{"formula": "otherwise clean Si0.5Ge0.5(001)(2×1) of an unrelaxed epilayer lattice-locked to silicon, −2.0% biaxial strain", "case": "reaction SnH2* → SnH* + H* (decomposition of an adsorbed fragment; the group's H moves to a surface Ge atom that is bonded to its site) bridging neighbouring atoms of two dimers in one row (Si and Si), surface cell area 2.36 nm²", "xc": "r²SCAN+rVV10", "remark": "a state with two lone dangling bonds may have a lower, spin-polarized form; one random arrangement of the alloy", "zero-point correction to the reaction energy [eV]": 0.00}
{"formula": "single Cr adatom on a freestanding 1T-PtSe2 monolayer", "xc": "hybrid DFT (HSE06)", "remark": "the same atoms are lower as another defect; such values missed their lab check", "transition level above valence band (+1/0) [eV]": 1.03, "transition level below conduction band (+1/0) [eV]": 0.94, "transition level relative to the vacuum level (+1/0) [eV]": -5.10, "transition level above valence band (0/-1) [eV]": 1.80, "transition level below conduction band (0/-1) [eV]": 0.18, "transition level relative to the vacuum level (0/-1) [eV]": -4.33}
{"formula": "HfSiO4", "sg": "I41/amd", "case": "antimony substituting for hafnium, spin magnetic moments of 0 and 1 μB in charge states -3 and -4, respectively", "xc": "DD-r²SCAN", "remark": "one charge is never the lowest (negative U); such barriers missed their lab check, and real ones can be far lower", "classical capture barrier from the configuration-coordinate curves (electron capture at charge -3) [eV]": 0.01, "Marcus capture barrier (electron capture at charge -3) [eV]": 0.02}
{"formula": "polar orthorhombic Hf0.5Zr0.5O2 (space group 29) with cation-site Zn at 3.12% and compensating O vacancies on 1.56% of the O sublattice", "case": "in-plane lattice fixed to the polar phase's (001) plane at +2% biaxial strain, most stable orientation of this phase, one Zr16Hf15ZnO63 special quasirandom structure", "xc": "r²SCAN+rVV10", "effective coordination number of O": 3.3, "mean bond length of O [Å]": 2.141}
{"formula": "(11-20) 4H-SiC with a nitrided SiO2 dielectric", "case": "N atom (bonded to 3 Si at 1.75 to 1.77 Å; 3.6 Å from the defect's centre; 0.9 Å into the 4H-SiC from the interface) at interstitial H (charge -1; 3.8 Å into the 4H-SiC from the interface) in a stack", "xc": "hybrid DFT (HSE06)", "remark": "one small model of the interface", "intrinsic-atomic-orbital (IAO) charge of N (ground state) [e]": -1.09}
{"formula": "o-HfO2", "sg": "Pca21", "case": "carbon substituting for oxygen adjacent to scandium substituting for hafnium, charge state +3, 3-fold coordinated O site, C1 symmetry", "xc": "HSE06 at r²SCAN's lattice", "mean distance from C to 2 O neighbours (for the defect's C) [Å]": 1.304}
{"formula": "amorphous Ga-Zn oxide (Ga:Zn = 1:1)", "case": "O atom (bonded to 3 Ga and 1 Zn; to 3 Ga without the defect; 2.64 Å from the defect) at an O vacancy holding two H (charge +2; as one H on metal and a hydroxyl; the missing O was bonded to 2 Ga and 1 Zn; nearest metals Zn at 1.7 Å, Ga at 1.8 Å, Ga at 3.0 Å, Ga at 3.1 Å and Ga at 3.6 Å)", "xc": "DFT (r2SCAN)", "remark": "such values missed their lab check; a learned potential made the glass; includes a lasting rearrangement of the glass", "quadrupole coupling C_Q of ¹⁷O [MHz]": 2.82, "field-gradient asymmetry η": 0.10}
{"formula": "one V atom on free-standing monolayer 1T-HfSe2 with one Se vacancy in the upper face", "xc": "HSE06+rVV10 on r²SCAN+rVV10 geometries", "remark": "the same calculation in r2SCAN+rVV10 missed its lab check; may not be converged", "energy relative to the free atom (at the transition state for passing through) [eV]": -1.09, "energy relative to an adatom on the pristine sheet (at the transition state for passing through) [eV]": 1.62}
{"formula": "shorted metal-ferroelectric-metal structure of Pca2_1 ZrO2(001) with Mo(110) as top and bottom electrodes", "case": "8 cation planes thick, bcc Mo strained to fit the film, abrupt single-domain model, polarization counted from cubic fluorite, with 1 O added for each outermost cation at its top interface, polarized toward the top interface, planes counted from the interface that the polarization points away from", "xc": "r²SCAN+rVV10", "remark": "not checked against measurements", "out-of-plane polar cation-anion offset in cation plane 8 [Å]": 0.27}
{"formula": "initially bare TiN(100), then modified (added H: 5.6 per nm²)", "case": "recoil ejection of TiH from the surface, kick along the outward normal to the group TiH as a whole with ligands that it shared with its neighbours, which has 4 Ti-N and 3 H-Ti bonds to the surface and whose Ti lies 2.37 Å below the highest atom, 0.71 nm² cell at 0 K, one trajectory after a recoil of 9.044 eV", "xc": "r²SCAN molecular dynamics", "magnetic moment within the TiH's atomic spheres (at 8.8 fs) [μB]": 0.72, "magnetic moment within the TiH's atomic spheres (at 19.3 fs) [μB]": 1.25, "magnetic moment within the TiH's atomic spheres (at 29.8 fs) [μB]": 1.63, "magnetic moment within the TiH's atomic spheres (at 41.78 fs) [μB]": 1.80, "magnetic moment within the TiH's atomic spheres (at 57.89 fs) [μB]": 2.13, "magnetic moment within the TiH's atomic spheres (at 77.25 fs) [μB]": 2.28}
{"formula": "an extra Y atom in amorphous sp²-bonded BN", "case": "charge +1, mean over cells", "xc": "DFT (r2SCAN)", "remark": "the glass is a bond-switching model", "Bader charge of Y (at the start of migration) [e]": 2.08, "net spin moment (at the start of migration) [μB]": 0.0, "distance from Y to its nearest atom (at the start of migration) [Å]": 2.32, "strain energy of the glass (at the start of migration) [eV]": 1.28}
{"formula": "α-cristobalite SiO2(101) slab carrying 4.9 OCH3 per nm² of surface", "case": "surface O atom (bonded to H and Si; donating an H bond to O; 1.2 Å below the adsorbate-free surface's top heavy atom) beside reacted H2O (split into CH4O (with CH3 from the slab, with no bond to the surface) and H (on O)), adsorption density 0.61 nm⁻²", "xc": "r²SCAN on r²SCAN+rVV10 geometries", "remark": "other products may be lower", "Bader charge of O (ground state) [e]": -1.49, "Bader charge of O (with the core hole, counting its charge) [e]": -0.88}